DFT results

PdY3 [Pnma] / linear response in LDA / max. Stoner factor: 0.75
NiV3 [Pm-3n] / linear response in LDA / max. Stoner factor: 0.73